compound  space group  theory  result  measured
tetragonal CoSr2H5  I4mm, no. 107  r2SCAN shifted to the HSE06 gap  n∞ 2.56; electronic dielectric constant 6.57; refractive index at 589 nm 1.96; long-wavelength refractive-index anisotropy 0.330; Δn at 589 nm 0.447; absorption threshold for vertical transitions at α = 1 μm⁻¹ 1.25 eV  -
LaBePuN3  P-1  r2SCAN shifted to the HSE06 gap  n∞ 2.88; electronic dielectric constant 8.29; refractive index at 589 nm 3.32; long-wavelength refractive-index anisotropy 0.297; Δn at 589 nm 0.695; absorption threshold for vertical transitions at α = 1 μm⁻¹ 1.62 eV  -
tetragonal Sr5As3F  I4/mcm, no. 140  r2SCAN+rVV10 shifted to the HSE06 gap  n∞ 2.76; electronic dielectric constant 7.64; refractive index at 589 nm 3.33; long-wavelength refractive-index anisotropy 0.066; Δn at 589 nm 0.059; absorption threshold for vertical transitions at α = 1 μm⁻¹ 1.66 eV  -
cubic MnSrF6  Fm-3m, no. 225  r2SCAN+U shifted to the HSE06 gap  n∞ 1.45; electronic dielectric constant 2.10; refractive index at 589 nm 1.46; Abbe coefficient 41; absorption threshold for vertical transitions at α = 1 μm⁻¹ 6.49 eV; calculated excess of the optical onset over the energy gap 0.68 eV  -
C2H4N4O  P21/c  r2SCAN+rVV10 shifted to the HSE06 gap  n∞ 1.71; electronic dielectric constant 2.94; refractive index at 589 nm 1.74; long-wavelength refractive-index anisotropy 0.481; Δn at 589 nm 0.519; Abbe coefficient 35  -
triclinic C12H9NO3S2  P-1, no. 2  r2SCAN+rVV10 shifted to the HSE06 gap  n∞ 1.94; electronic dielectric constant 3.77; refractive index at 589 nm 2.08; long-wavelength refractive-index anisotropy 0.549; Δn at 589 nm 0.770; Abbe coefficient 6.1  -
rhombohedral TlNa2AsBr6  R3, no. 146  r2SCAN+rVV10 shifted to the HSE06 gap  n∞ 2.16; electronic dielectric constant 4.66; refractive index at 589 nm 2.32; long-wavelength refractive-index anisotropy 0.014; Δn at 589 nm 0.017; Abbe coefficient 8.5  -
ZnSe  R3m  r2SCAN shifted to the HSE06 gap  n∞ 2.46; electronic dielectric constant 6.04; refractive index at 589 nm 2.62; long-wavelength refractive-index anisotropy 0.005; Δn at 589 nm 0.004; absorption threshold for vertical transitions at α = 1 μm⁻¹ 2.47 eV  ZnSe (F-43m): refractive index 2.4 (mean value), electronic permittivity 6.2
orthorhombic ZnFeF5·2H2O  Imma, no. 74  r2SCAN+U shifted to the HSE06 gap  n∞ 1.50; electronic dielectric constant 2.25; refractive index at 589 nm 1.51; long-wavelength refractive-index anisotropy 0.025; Δn at 589 nm 0.024; Abbe coefficient 48  -
tetragonal RaAtF  P4/nmm, no. 129  r2SCAN+rVV10 shifted to the HSE06 gap  n∞ 2.01; electronic dielectric constant 4.02; refractive index at 589 nm 2.07; long-wavelength refractive-index anisotropy 0.010; Δn at 589 nm 0.011; Abbe coefficient 23  -
Ni2O(BO3)  Pnma  r2SCAN+U shifted to the HSE06 gap  n∞ 2.85; electronic dielectric constant 8.14; refractive index at 589 nm 2.21; long-wavelength refractive-index anisotropy 1.284; Δn at 589 nm 0.321; absorption threshold for vertical transitions at α = 1 μm⁻¹ 1.44 eV  -
NaCl-type rubidium iodide  -  r2SCAN shifted to the HSE06 gap with spin–orbit coupling  n∞ 1.70; electronic dielectric constant 2.88; refractive index at 589 nm 1.74; Abbe coefficient 26; absorption threshold for vertical transitions at α = 1 μm⁻¹ 4.64 eV; calculated excess of the optical onset over the energy gap 0.02 eV  refractive index 1.6474 (cubic, at 589 nm, 298 K), electronic permittivity 2.6 (NaCl type, infrared reflectivity oscillator fit)
orthorhombic NiAg2F4  Pbam, no. 55  r2SCAN+U shifted to the HSE06 gap  n∞ 1.76; electronic dielectric constant 3.09; refractive index at 589 nm 1.79; long-wavelength refractive-index anisotropy 0.031; Δn at 589 nm 0.030; Abbe coefficient 29  -
orthorhombic CoBaOS  Cmcm, no. 63  r2SCAN shifted to the HSE06 gap  n∞ 2.22; electronic dielectric constant 4.92; refractive index at 589 nm 2.32; long-wavelength refractive-index anisotropy 0.106; Δn at 589 nm 0.127; Abbe coefficient 14  -
triclinic C34H30O8  P-1, no. 2  r2SCAN+rVV10 shifted to the HSE06 gap  n∞ 1.87; electronic dielectric constant 3.50; refractive index at 589 nm 2.04; long-wavelength refractive-index anisotropy 0.729; Δn at 589 nm 1.063; absorption threshold for vertical transitions at α = 1 μm⁻¹ 2.90 eV  -
monoclinic InBiCl4  C2/c, no. 15  r2SCAN+rVV10 shifted to the HSE06 gap  n∞ 2.04; electronic dielectric constant 4.18; refractive index at 589 nm 2.14; long-wavelength refractive-index anisotropy 0.087; Δn at 589 nm 0.119; Abbe coefficient 14  -
tetragonal YDyN2  P4/mmm, no. 123  r2SCAN shifted to the HSE06 gap  n∞ 3.00; electronic dielectric constant 8.98; refractive index at 589 nm 2.96; long-wavelength refractive-index anisotropy 0.005; Δn at 589 nm 0.003; absorption threshold for vertical transitions at α = 1 μm⁻¹ 1.30 eV  -
monoclinic Y2ErRb3Se6  C2/m, no. 12  r2SCAN+rVV10 shifted to the HSE06 gap  n∞ 2.25; electronic dielectric constant 5.07; refractive index at 589 nm 2.38; long-wavelength refractive-index anisotropy 0.096; Δn at 589 nm 0.132; Abbe coefficient 12  -
PbTe  P63/mmc  r2SCAN+rVV10 shifted to the HSE06 gap  n∞ 4.76; electronic dielectric constant 22.6; refractive index at 589 nm 5.95; long-wavelength refractive-index anisotropy 1.573; Δn at 589 nm 0.493; absorption threshold for vertical transitions at α = 1 μm⁻¹ 0.86 eV  PbTe (Fm-3m): refractive index 5.48 (at 18520 nm); PbTe (NaCl type, Fm-3m): electronic permittivity 32.8 (300 K)
monoclinic MgBaS2  P21/c, no. 14  r2SCAN+rVV10 shifted to the HSE06 gap  n∞ 2.15; electronic dielectric constant 4.62; refractive index at 589 nm 2.23; long-wavelength refractive-index anisotropy 0.012; Δn at 589 nm 0.015; Abbe coefficient 20  -
trigonal Ti4Ni15O24  P-3m1, no. 164  r2SCAN+U shifted to the HSE06 gap  n∞ 2.19; electronic dielectric constant 4.82; refractive index at 589 nm 2.28; long-wavelength refractive-index anisotropy 0.001; Δn at 589 nm 0.004; Abbe coefficient 16  -
Ba3TiO5  I4/mcm  r2SCAN shifted to the HSE06 gap  n∞ 1.95; electronic dielectric constant 3.80; refractive index at 589 nm 1.99; long-wavelength refractive-index anisotropy 0.014; Δn at 589 nm 0.015; Abbe coefficient 36  -
orthorhombic C5H3Br2N  Pnma, no. 62  r2SCAN+rVV10 shifted to the HSE06 gap  n∞ 1.86; electronic dielectric constant 3.45; refractive index at 589 nm 1.91; long-wavelength refractive-index anisotropy 0.460; Δn at 589 nm 0.511; Abbe coefficient 24  -
orthorhombic NpBaLiSe3  Cmcm, no. 63  r2SCAN+rVV10 shifted to the HSE06 gap  n∞ 2.44; electronic dielectric constant 5.97; refractive index at 589 nm 2.67; long-wavelength refractive-index anisotropy 0.135; Δn at 589 nm 0.227; absorption threshold for vertical transitions at α = 1 μm⁻¹ 1.73 eV  -
orthorhombic Li5SbS3I2  Pnnm, no. 58  r2SCAN shifted to the HSE06 gap  n∞ 2.07; electronic dielectric constant 4.27; refractive index at 589 nm 2.15; long-wavelength refractive-index anisotropy 0.074; Δn at 589 nm 0.089; Abbe coefficient 17  -
orthorhombic Bi4Ba5  Cmce, no. 64  r2SCAN+rVV10 shifted to the HSE06 gap  n∞ 3.37; electronic dielectric constant 11.4; refractive index at 589 nm 3.75; long-wavelength refractive-index anisotropy 0.019; Δn at 589 nm 0.162; absorption threshold for vertical transitions at α = 1 μm⁻¹ 0.87 eV  -
In5IBr4  C2/m  r2SCAN+rVV10 shifted to the HSE06 gap  n∞ 2.76; electronic dielectric constant 7.61; refractive index at 589 nm 3.35; long-wavelength refractive-index anisotropy 0.106; Δn at 589 nm 0.333; absorption threshold for vertical transitions at α = 1 μm⁻¹ 1.36 eV  -
ZrV2Se4  Cm  r2SCAN shifted to the HSE06 gap  n∞ 3.38; electronic dielectric constant 11.4; refractive index at 589 nm 3.57; long-wavelength refractive-index anisotropy 0.195; Δn at 589 nm 0.732; absorption threshold for vertical transitions at α = 1 μm⁻¹ 1.20 eV  -
monoclinic NpGdO5  C2/c, no. 15  r2SCAN shifted to the HSE06 gap  n∞ 2.13; electronic dielectric constant 4.54; refractive index at 589 nm 2.22; long-wavelength refractive-index anisotropy 0.180; Δn at 589 nm 0.190; Abbe coefficient 16  -
monoclinic CrInF4  C2/c, no. 15  r2SCAN+U shifted to the HSE06 gap  n∞ 1.94; electronic dielectric constant 3.76; refractive index at 589 nm 2.07; long-wavelength refractive-index anisotropy 0.143; Δn at 589 nm 0.231; absorption threshold for vertical transitions at α = 1 μm⁻¹ 2.59 eV  -
orthorhombic MoBi2O6  Pbca, no. 61  r2SCAN shifted to the HSE06 gap  n∞ 2.75; electronic dielectric constant 7.57; refractive index at 589 nm 3.12; long-wavelength refractive-index anisotropy 0.073; Δn at 589 nm 0.353; absorption threshold for vertical transitions at α = 1 μm⁻¹ 1.24 eV  -
monoclinic Ga3ScN4  Cm, no. 8  r2SCAN shifted to the HSE06 gap  n∞ 2.31; electronic dielectric constant 5.32; refractive index at 589 nm 2.39; long-wavelength refractive-index anisotropy 0.022; Δn at 589 nm 0.027; Abbe coefficient 22  -